Calculated properties

- hexagonal tungsten phosphide (WP) (space group P-6m2): DFT (r2SCAN) elastic constant C33 555.8 GPa, elastic constant C44 184.3 GPa, highest zone-centre vibration of the computed cell 403.8 cm⁻¹, Poisson's ratio (Hill average) 0.246, longitudinal speed of sound in a polycrystal 6.120 km/s, transverse speed of sound in a polycrystal 3.550 km/s
- rhombohedral LaCaPtAl (space group R3m): DFT-PBEsol elastic constant C33 15.88 GPa, elastic constant C44 7.12 GPa, Drude plasma energy (mean over directions) 2.516 eV, Drude plasma energy (in the basal plane) 2.790 eV, Drude plasma energy (along c) 1.851 eV, resistivity times mean free path, ρλ (mean over directions) 18.68 10⁻¹⁶ Ω m²
- rhombohedral YCuAu4 (space group R3m): DFT-PBEsol elastic constant C33 202.6 GPa, elastic constant C44 38.77 GPa, Drude plasma energy (mean over directions) 3.337 eV, Drude plasma energy (in the basal plane) 3.218 eV, Drude plasma energy (along c) 3.562 eV, resistivity times mean free path, ρλ (mean over directions) 20.34 10⁻¹⁶ Ω m²
- tetragonal Zr2N2O (space group I4/mmm): DFT-PBEsol elastic constant C33 273.2 GPa, elastic constant C44 17.62 GPa, Poisson's ratio (Hill average) 0.385, longitudinal speed of sound in a polycrystal 6.965 km/s, transverse speed of sound in a polycrystal 3.008 km/s, elastic Debye temperature 389.5 K
- tetragonal TaNi2Si3 (space group P-4m2): hybrid DFT (HSE06) elastic constant C33 285.5 GPa, elastic constant C44 43.34 GPa, Poisson's ratio (Hill average) 0.340, longitudinal speed of sound in a polycrystal 5.875 km/s, transverse speed of sound in a polycrystal 2.891 km/s, elastic Debye temperature 400.5 K
- tetragonal LiCa2NS (space group P4/mmm): DFT-PBEsol elastic constant C33 129.8 GPa, elastic constant C44 37.46 GPa, median energy of the optical transitions 4.978 eV, Poisson's ratio (Hill average) 0.199, longitudinal speed of sound in a polycrystal 7.263 km/s, transverse speed of sound in a polycrystal 4.452 km/s
- tetragonal NbCu2 (space group I4/mmm): DFT-PBEsol elastic constant C33 218.3 GPa, elastic constant C44 113.1 GPa, Poisson's ratio (Hill average) 0.341, longitudinal speed of sound in a polycrystal 5.320 km/s, transverse speed of sound in a polycrystal 2.613 km/s, elastic Debye temperature 367.3 K
- Sc2Te (space group P4/nmm): HSE03 (remark: doubtful: it relaxed to a cell whose proportions differ from the given one's by over 8%) elastic constant C33 14.82 GPa, elastic constant C44 23.71 GPa, Poisson's ratio (Hill average) 0.159, longitudinal speed of sound in a polycrystal 3.692 km/s, transverse speed of sound in a polycrystal 2.351 km/s, elastic Debye temperature 257.8 K
- hexagonal tantalum tetraboride (TaB4) (space group P63/mmc): DFT (r2SCAN) elastic constant C33 787.7 GPa, elastic constant C44 183.6 GPa, Poisson's ratio (Hill average) 0.241, longitudinal speed of sound in a polycrystal 7.578 km/s, transverse speed of sound in a polycrystal 4.427 km/s, elastic Debye temperature 709.6 K
- tetragonal LaAl2Sb (space group P4/mmm): hybrid DFT (HSE06) elastic constant C33 98.07 GPa, elastic constant C44 48.39 GPa, Poisson's ratio (Hill average) 0.238, longitudinal speed of sound in a polycrystal 4.596 km/s, transverse speed of sound in a polycrystal 2.697 km/s, elastic Debye temperature 309.0 K
- trigonal RbNaTeBr6 (space group P312): DFT-PBEsol elastic constant C33 7.82 GPa, elastic constant C44 4.88 GPa, Poisson's ratio (Hill average) 0.351, longitudinal speed of sound in a polycrystal 1.900 km/s, transverse speed of sound in a polycrystal 0.910 km/s, elastic Debye temperature 90.38 K
- Bi4P2S3 (space group P-3m1): DFT (LDA) elastic constant C33 67.44 GPa, elastic constant C44 45.49 GPa, Poisson's ratio (Hill average) 0.215